r2SCAN+rVV10 gives RbK3ZnSb2 (P63/mmc) a Bader volume averaged over Rb sites of 34.7 Å³, a Bader volume averaged over K sites of 25.4 Å³, a Bader volume averaged over Zn sites of 31.5 Å³ and a Bader volume averaged over Sb sites of 64.4 Å³. r2SCAN predicts that Li4ZnTeO6 (C2) has a Bader volume averaged over Li sites of 3.0 Å³, a Bader volume averaged over Zn sites of 8.6 Å³, a Bader volume averaged over Te sites of 8.3 Å³ and a Bader volume averaged over O sites of 13.8 Å³. r2SCAN+rVV10 gives AgCuSrSb2 (I-4m2, No. 119) a Bader volume averaged over Sr sites of 20.5 Å³, a Bader volume averaged over Cu sites of 17.3 Å³, a Bader volume averaged over Ag sites of 21.7 Å³ and a Bader volume averaged over Sb sites of 31.5 Å³. r2SCAN+rVV10 predicts that InZnYSe3 (Pnma, No. 62) has a Bader volume averaged over Y sites of 14.9 Å³, a Bader volume averaged over Zn sites of 13.8 Å³, a Bader volume averaged over In sites of 28.3 Å³ and a Bader volume averaged over Se sites of 33.3 Å³. r2SCAN predicts that Eu2RaF8 (C2/m, No. 12) has a Bader volume averaged over Ra sites of 26.4 Å³, a Bader volume averaged over Eu sites of 14.2 Å³ and a Bader volume averaged over F sites of 14.0 Å³. r2SCAN predicts that MoLaON2 (P2_1/c, No. 14) has a Bader volume averaged over La sites of 17.8 Å³, a Bader volume averaged over Mo sites of 9.7 Å³, a Bader volume averaged over O sites of 11.6 Å³ and a Bader volume averaged over N sites of 12.3 Å³. r2SCAN predicts that Ca2MgAg3Al4 (P-4m2) has a Bader volume averaged over Ca sites of 14.9 Å³, a Bader volume averaged over Mg sites of 7.5 Å³, a Bader volume averaged over Ag sites of 32.1 Å³ and a Bader volume averaged over Al sites of 19.5 Å³. r2SCAN gives NiPt2Ge (I4/mcm, No. 140) a Bader volume averaged over Pt sites of 16.8 Å³, a Bader volume averaged over Ni sites of 10.4 Å³ and a Bader volume averaged over Ge sites of 11.7 Å³.